Calculated properties

[a fit to the RPA's screening (on r2SCAN's bands)] CsNaTe [P4/nmm, #129]: inverse screening length μ = 1.08 Å⁻¹
[a fit to the RPA's screening (on r2SCAN's bands)] GaPSeS3 [P21/c, #14]: inverse screening length μ = 1.22 Å⁻¹
[a fit to the RPA's screening (on r2SCAN's bands)] KNa2BN2 [I4/mmm, #139]: inverse screening length μ = 1.27 Å⁻¹
[a fit to the RPA's screening (on r2SCAN's bands)] SbPI6 [R3, #146]: inverse screening length μ = 1.13 Å⁻¹
[a fit to the RPA's screening (on r2SCAN's bands)] CsH [Cmcm, #63]: inverse screening length μ = 1.15 Å⁻¹
[a fit to the RPA's screening (on r2SCAN's bands)] Zn2GeSe4 [P-42m, #111]: inverse screening length μ = 1.22 Å⁻¹
[a fit to the RPA's screening (on r2SCAN's bands)] Pb2IF3 [P4/nmm]: inverse screening length μ = 1.22 Å⁻¹
[a fit to the RPA's screening (on r2SCAN's bands)] Na4IBr3 [Pm-3m]: inverse screening length μ = 1.15 Å⁻¹